Simulation summary

When Ga migration by the vacancy mechanism in Ta2N [P-31m] (on Ta's site, paired with a vacancy of Ta) is calculated with r²SCAN, the net Bader charge of the Ga atom in the transition state is -0.03 e, the μ(Ga) at the transition state is 0 Bohr magnetons, the relaxation volume ΔV_rel at the transition state is 0.7 Å^3, the shortest Ga–N separation in the transition-state geometry is 2.13 Å and the shortest Ga–Ta separation in the transition-state geometry is 2.58 Å.

We ran r²SCAN on r²SCAN+rVV10 geometries on a Ga atom (in C12H31GaN3; bonded to 3 N, and to O of the surface) of reacted Ga(NEt2)3 (turned into C12H31GaN3 (with H from the slab, on O)) on (101) surface of α-cristobalite SiO2 with a single-silanol density of 4.9 nm⁻² (surface coverage 0.61 nm⁻²) (remark: other products may be lower) and found that its net Bader charge of the gallium atom in the ground state is 1.73 e, its Bader charge of Ga with the core hole (hole charge included) is 2.07 e and its Bader electron gain ΔN of the adsorbate in response to core ionization (overestimates the transferred charge) is 0.16.

When a Ga atom (bonded to 3 C, and to O of the surface) of intact adsorbed GaEt3 on bare, unpassivated (100) MgO (surface coverage 0.71 nm⁻²) is calculated with r²SCAN on r²SCAN+rVV10 geometries, the net Bader charge of the gallium atom in the ground state is 1.27 e, the Bader charge of Ga with the core hole (hole charge included) is 1.51 e and the Bader electron gain ΔN of the adsorbate in response to core ionization (overestimates the transferred charge) is 0.18.

When sulfur at the oxygen position next to a gallium vacancy (S_O–V_Ga) in monoclinic gallium oxide (charge -3, on the Ga site with 4 O at 1.84 to 1.87 Å, the Ga site with 4 O at 1.84 to 1.87 Å, the Ga site with 4 O at 1.84 to 1.87 Å and the O site with 3 Ga at 1.84 to 1.94 Å, atom: Ga with 5 O at 1.95 to 2.12 Å and 1 S at 2.23 Å, 2.2 Å from the defect) is calculated with r²SCAN, the net Bader charge on Ga in the ground state is 1.84 e and the Bader charge difference Δq of Ga (defective minus pristine crystal) is -0.16 e.